Simulation summary

We ran r²SCAN on a pair made of antisite gallium on the arsenic sublattice and a selenium atom occupying an arsenic lattice site in gallium monoarsenide (GaAs) (charge state -1) (remark: such values missed their lab check, which had only other elements; one k-point can split like atoms by about 0.3 eV) and found that its initial-state chemical shift of the gallium 2p binding energy for one atom 1.5 Å from the centre of the defect, referenced to the perfect lattice is -0.64 eV, its initial-state chemical shift of the gallium 2p binding energy for one atom 2.0 Å from the centre of the defect, referenced to the perfect lattice is -2.33 eV, its initial-state Ga 2p core-level binding-energy shift relative to the perfect crystal, averaged over 2 atoms 3.1 Å from the defect center is -1.01 eV, its initial-state Ga 2p core-level binding-energy shift relative to the perfect crystal, averaged over 2 atoms 3.2 Å from the defect center is 0.21 eV, its initial-state chemical shift of the gallium 2p binding energy for one atom 4.2 Å from the centre of the defect, referenced to the perfect lattice is -0.99 eV and its initial-state chemical shift of the gallium 2p binding energy for one atom 4.3 Å from the centre of the defect, referenced to the perfect lattice is 0.21 eV.
When a pair made of a calcium atom occupying a gallium lattice site and the nitrogen vacancy in gallium mononitride (GaN) (charge state 0) is calculated with r²SCAN (remark: such values missed their lab check, which had only other elements), the mean Ga 2p BE shift vs. defect-free bulk in the initial-state approximation (2 atoms 2.4 Å from the defect centre, lower-valued of 2 groups at this distance) is 0.61 eV, the initial-state chemical shift of the gallium 2p binding energy, referenced to the perfect lattice, for the atom with the higher value of 2 distinct kinds lying 2.4 Å from the centre of the defect is 0.68 eV and the initial-state Ga 2p core-level binding-energy shift relative to the perfect crystal, averaged over 2 atoms 3.4 Å from the defect center is -0.13 eV.
When In on Ga's site next to Ti on Ga's site in beta-Ga2O3 (C2/m) (charge +1, on the Ga site with 6 O at 1.94 to 2.07 Å) is calculated with r²SCAN (remark: such values missed their lab check, which had only other elements), the initial-state chemical shift of the gallium 2p binding energy for one atom 3.0 Å from the centre of the defect, referenced to the perfect lattice is 0.55 eV, the initial-state chemical shift of the gallium 2p binding energy for one atom 4.1 Å from the centre of the defect, referenced to the perfect lattice is 0.35 eV, the initial-state chemical shift of the gallium 2p binding energy for one atom 4.2 Å from the centre of the defect, referenced to the perfect lattice is 0.28 eV, the initial-state ΔEB(Ga 2p), defective minus perfect crystal, for a single atom 4.3 Å from the defect centre (lower signed value of 2 site types there) is 0.46 eV, the initial-state chemical shift of the gallium 2p binding energy, referenced to the perfect lattice, for the atom with the higher value of 2 distinct kinds lying 4.3 Å from the centre of the defect is 0.54 eV and the initial-state ΔEB(Ga 2p), defective minus perfect crystal, for a single atom 4.6 Å from the defect centre (lower signed value of 2 site types there) is 0.20 eV.
When Cl on P's site in zinc-blende GaP (F-43m) (charge 0) is calculated with r²SCAN (remark: such values missed their lab check, which had only other elements; one k-point can split like atoms by about 0.3 eV), the initial-state Ga 2p core-level binding-energy shift relative to the perfect crystal, averaged over 2 atoms 2.4 Å from the defect center is 0.48 eV, the initial-state Ga 2p core-level binding-energy shift relative to the perfect crystal, averaged over 2 atoms 2.9 Å from the defect center is 0.21 eV, the initial-state P 2p core-level binding-energy shift relative to the perfect crystal, averaged over 4 atoms 3.4 Å from the defect center is 0.06 eV, the initial-state P 2p core-level binding-energy shift relative to the perfect crystal, averaged over 2 atoms 3.7 Å from the defect center is -0.01 eV, the initial-state Ga 2p core-level binding-energy shift relative to the perfect crystal, averaged over 2 atoms 3.7 Å from the defect center is 0.11 eV and the initial-state P 2p core-level binding-energy shift relative to the perfect crystal, averaged over 2 atoms 4.0 Å from the defect center is 0.20 eV.